Crystal; Symmetry; System; Theory; Result
BaPt4Si4; I4/m, no. 87; (100)-oriented surface, 4.2 Å slab; DFT-PBEsol; surface energy per unit area 1.3 J m-2
Pb5STe4; C2/m, no. 12; (010)-oriented surface, 6.7 Å slab; HSEsol+SOC; calculated energy gap 0.2 eV